First-principles data

crystal, case, method, Wiberg bond order (WBO) of the silicon–germanium bond to the leaving group, intrinsic atomic orbital partial charge on the central silicon atom [e], partial charge on the leaving germanium from intrinsic atomic orbital analysis [e], HOMO energy [eV], E_LUMO (possibly a diffuse state) [eV]
Si(GeH3)(OH)2-GeH3 (solvent: water), "reactant state, dash marks the bond to be attacked", ωB97M-V/SMD//B3LYP-D4, 0.91, 1.14, 0.15, -9.090, 0.843